{"formula": "heavily cadmium-doped GaSb (F-43m, 1.1×10²¹ dopant atoms/cm³ on 6.25% of the gallium sites)", "case": "neutral dopants in a periodic supercell, lattice constants fixed at the undoped r2SCAN+rVV10 values, without SOC", "xc": "HSE06 on r2SCAN geometries", "remark": "not checked against measurements", "energy of the conduction valley at L relative to the band edge (undoped host) [eV]": 0.178, "change on doping in the energy of the conduction valley at L relative to the band edge [eV]": -0.011, "energy of the conduction valley at 0.81 of the way from Γ to X relative to the band edge (undoped host) [eV]": 0.527, "change on doping in the energy of the conduction valley at 0.81 of the way from Γ to X relative to the band edge [eV]": -0.016}
{"formula": "the reactant complex of the gas-phase ligand exchange WH2Cl4 + BH3 → WH3Cl3 + BH2Cl", "case": "singlet", "xc": "ωB97M-V//ωB97X-D3(BJ)", "remark": "not checked against measurements", "enthalpy at 298 K relative to the separated reactants [kJ/mol]": -79.3}
{"formula": "(100) surface of Si₀.₅Ge₀.₅ in the 2×1 reconstruction with one Cl at each end of every dimer", "case": "etch step (*Ge)(*Si)(*SiCl)GeCl + H(g) → (*Ge)(*Si)GeHCl + *SiCl• (H• breaking the Ge-Si dimer bond, from the Ge side), at a site with one Ge that starts bonded to Cl at 2.16, Si at 2.41, Si at 2.47 and Ge at 2.44 Å, whose 2.47 Å bond breaks, 1.22 nm² cell", "xc": "RPBE//r2SCAN+rVV10", "remark": "not checked against measurements; one random arrangement of the alloy", "reaction energy (from the separated reactants to the product) [eV]": -0.92}
{"formula": "reaction Mo((CH3)3CN)2Cl2* → Mo((CH3)3CN)2Cl* + Cl* on Mo(110) precovered with 3.4 C2H5 per nm²", "case": "cell cross-section 1.75 nm^2", "xc": "optB88-vdW//rev-vdW-DF2", "remark": "the same calculation in rev-vdW-DF2 missed its lab check on clean surfaces' barriers; the saddle has no imaginary mode on a rigid slab; the clean surface's value is doubtful", "energy of the transition state less that on the clean surface, both relative to the gas [eV]": 1.13}
{"formula": "reaction Ir(cod)(Cp)* + O* → Ir(cyclo[CCHCHCHCH])(cod)* + OH* on Ir(111) precovered with 7.4 O per nm²", "case": "1.61 nm² cell, cod: 1,5-cyclooctadiene", "xc": "RPBE//rev-vdW-DF2", "remark": "a lower path, on which other bonds change too, may exist", "activation barrier from the separately adsorbed reactants [eV]": 0.81}
{"formula": "H_i near the a-HfO₂/a-SiO₂ interface", "case": "5.5 Å from interface 2 in a-HfO₂, bonded to 1 O for q = +2 and to 3 Hf for q = -1, EF at the VBM of a-HfO₂, relative to H₂ molecules", "xc": "r²SCAN", "remark": "one site in one model; its depth differs with its charge; not checked against measurements", "formation energy (charge -1) [eV]": 3.58}
{"formula": "freestanding ZrO₂ membrane with (-111) faces and 6 cation layers, derived from the monoclinic P21/c polymorph", "case": "bare slab, 2 Sc_Zr + 1 V_O per 44 Å² cell, Sc in the topmost cation layer", "xc": "PBEsol on r2SCAN+rVV10 geometries", "remark": "not checked against measurements", "solution energy (taking up bixbyite Sc2O3 and giving off monoclinic ZrO2) [eV per Sc]": 0.145, "change on doping in the vacuum-level step (face near the dopants minus far face) [eV]": -0.69}
{"formula": "reaction ZrF* + H* → Zr* + HF* on Si-terminated ZrSi2(021) (axes c < a < b)", "xc": "optB88-vdW//rev-vdW-DF2", "remark": "this method puts whole depositions too far uphill", "reaction energy (each species adsorbed separately) [eV]": 2.54}
{"formula": "OsAl", "sg": "Pm-3m", "case": "Ta diffusion via vacancies, starting from an Ta_Os–V_Os pair, whose minimum-energy arrangement puts Ta on the Al sublattice", "xc": "optB86b-vdW on r2SCAN geometries", "remark": "the same calculation in r2SCAN missed its lab check; an upper bound", "activation energy of diffusion at a fixed vacancy concentration [eV]": 2.56}
{"formula": "initially bare 4H-SiC(11-20), after adsorbing 7.5 I per nm²", "case": "removal of one surface atom as SiI(g), 1.07 nm² cell", "xc": "RPBE//r2SCAN+rVV10", "remark": "not checked against measurements; an upper bound", "removal energy (at the easiest site found, with any ligands taken from the surface) [eV]": 5.91}
{"formula": "Ni(CH2CHCH2)Cp adsorbed on Ni/Si-terminated NiSi(111) precovered with 2.6 Si per nm²", "case": "cell cross-section 1.16 nm^2", "xc": "rev-vdW-DF2", "remark": "this method missed its lab check on clean surfaces", "formation energy (against Ni(CH2CHCH2)Cp(g)) [eV]": -1.87}
{"formula": "reaction Ni(acac)2(g) + CH3OH(g) → Ni(s) + 2 Hacac(g) + HCHO(g)", "case": "Hacac: acetylacetone (enol), acac: acetylacetonate", "xc": "CCSD(T) with measured sublimation enthalpies", "reaction enthalpy at 298 K [eV]": 0.83}
{"formula": "amorphous indium gallium zinc oxide with an atomic ratio of In:Ga:Zn = 1:3:2", "case": "O atom (bonded to 1 In and 2 Ga; 3.05 Å from the defect) at interstitial H (charge -1; as a hydroxyl; nearest metals Ga at 2.4 Å, Ga at 2.7 Å, Ga at 2.7 Å, In at 2.7 Å and In at 2.8 Å)", "xc": "HSE06 on r2SCAN geometries", "remark": "such values missed their lab check; a learned potential made the glass; metals trap two of the electrons, and in HSE06 such forms are almost never as stable as charge +1", "quadrupole coupling C_Q of ¹⁷O [MHz]": 4.79}
{"formula": "aqueous wet-etch step in which water breaks the Si-Cl bond of the post-halogen-etch silicon model cluster Si(SiH₃)₃-Cl", "case": "no-adduct direct mechanism, +1 explicit H2O, neat water", "xc": "ωB97M-V/SMD//B3LYP-D4", "remark": "this method missed its lab check; rough, as its top isn't a saddle; a lower path may exist", "gas-phase electronic part of the Gibbs energy barrier at 25 °C [kJ/mol]": 256.0, "continuum solvation part of the Gibbs energy barrier at 25 °C [kJ/mol]": -215.8, "zero-point part of the Gibbs energy barrier at 25 °C [kJ/mol]": 7.1, "thermal enthalpy part of the Gibbs energy barrier at 25 °C [kJ/mol]": -3.1, "entropic (-TΔS) part of the Gibbs energy barrier at 25 °C [kJ/mol]": 40.1}
{"formula": "monoclinic CoGe", "xc": "RPBE", "remark": "not checked against measurements", "ballistic conductance per area (across the (001) plane) [×10¹⁵ S/m²]": 0.422, "ballistic conductance per area (across the (100) plane) [×10¹⁵ S/m²]": 0.335, "ballistic conductance per area (across the (010) plane) [×10¹⁵ S/m²]": 0.910, "ballistic conductance per area (across the (110) plane) [×10¹⁵ S/m²]": 0.873, "ballistic conductance per area (across the (101) plane) [×10¹⁵ S/m²]": 0.404, "ballistic conductance per area (across the (011) plane) [×10¹⁵ S/m²]": 0.804}
{"formula": "nitrided Si(001)/SiO₂ stack", "case": "N atom (bonded to 3 Si at 1.72 to 1.76 Å; 2.7 Å from the defect's centre; 0.3 Å into the amorphous SiO2 from the interface) at a regular Si-Si bond with added NH (charge 0; 0.8 Å into the Si from the interface) in a stack", "xc": "HSE06 ΔSCF", "remark": "atoms' shifts narrowly missed their lab check; one small model of the interface", "core-level N 1s binding-energy shift (relative to the same atom without the defect) [eV]": -0.11}
{"formula": "β-Ga₂O₃", "sg": "C2/m", "case": "Ga vacancy paired with substitutional Zr on the Ga site, most stable geometry for each charge state", "xc": "DD-r2SCAN", "remark": "the supercell may bias an open shell's anisotropy; not checked against measurements", "slope of the formation energy with tensile biaxial strain in the (001) plane (charge 0) [meV/%]": -50, "slope of the formation energy with tensile strain under uniaxial stress along [100] (charge 0) [meV/%]": -41}
{"formula": "interstitial Pb in a-SiN:H with 20 at.% H", "case": "in charge state 0, mean value across supercells", "xc": "r2SCAN+rVV10 on r2SCAN geometries", "remark": "not checked against measurements; the glass is a bond-switching model; a saddle is unconfirmed; the guest binds to a flaw of the glass in some cells; a lower path may be missing", "barrier to migrate 10 Å from its lowest site [eV]": 3.43}
{"formula": "GaN(10-10), with one F on each top Ga and one H on each top N", "case": "N atom (in C8H25HfN4; bonded to H, 2 C and Hf; donating an H bond to N) of reacted Hf(NMe2)4 (turned into C8H25HfN4 (with H from the slab, on F)), coverage 1.01 per nm²", "xc": "HSE06 ΔSCF on r2SCAN+rVV10 geometries", "remark": "its lab check passed, but had no case like this; other products may be lower", "core-level N 1s binding energy (from the vacuum level of the adsorbate-free surface, calibrated to one measured line) [eV]": 405.52, "core-level N 1s binding-energy shift (relative to the substrate's own line) [eV]": 1.64}
{"formula": "diamond-cubic Ge", "sg": "Fd-3m", "case": "P on Ge's site next to Si on Ge's site, at the measured lattice, charge +1, C3v symmetry", "xc": "r²SCAN", "bond length Si-P (at the defect, 64-site cell, one k-point) [Å]": 2.349, "net spin moment [μB]": 0}
{"formula": "gas-phase dissociative ionization e⁻ + Ti(OMe)3(OSiMe3) → Ti(OMe)3⁺ + OSiMe3 + 2 e⁻", "xc": "r2SCAN-D4//ωB97X-D3(BJ)", "remark": "not checked against measurements", "thermochemical threshold energy at 0 K [eV]": 11.28}
{"formula": "cleavage of AlFI* into AlI* + F* on a D0₂₃ ZrAl₃(110) slab terminated by Al", "xc": "harmonic transition-state theory on RPBE//rev-vdW-DF2", "log10 of the forward rate constant in s⁻¹ (200 °C)": 8.5, "log10 of the forward rate constant in s⁻¹ (300 °C)": 9.3, "log10 of the forward rate constant in s⁻¹ (400 °C)": 9.9, "log10 of the backward rate constant in s⁻¹ (300 °C, per site at unit coverages)": 11.0}
{"formula": "fluorine substituting for oxygen in amorphous indium gallium zinc oxide (In:Ga:Zn = 1:4:1)", "case": "on a host O site, original nearest neighbours Ga (1.83 Å), Ga (1.87 Å) and In (2.25 Å)", "xc": "HSE06 (relaxed in HSE06)", "remark": "a learned potential made the glass; not checked against measurements; one site in one model", "Fermi level, counted upwards from the conduction band minimum, at which the ion takes two electrons and parts into a neutral O vacancy and a distant ion (charge +1) [eV]": 0.11}
{"formula": "Ga-Zn-O in the amorphous phase (Ga:Zn at. ratio 2:1)", "case": "O atom (bonded to 2 Ga and 1 Zn; 2.92 Å from the defect) at an O vacancy with one H 3.5 Å away (charge -1; as H on metal; the missing O was bonded to 2 Ga and 1 Zn; the metals nearest to the vacant site are Ga at 1.3 Å, Ga at 1.8 Å, Zn at 2.1 Å, Ga at 3.2 Å and Ga at 3.5 Å)", "xc": "HSE06 on r2SCAN geometries", "remark": "such values missed their lab check; a learned potential made the glass; metals trap two of the electrons", "quadrupole coupling C_Q of ¹⁷O [MHz]": 5.27}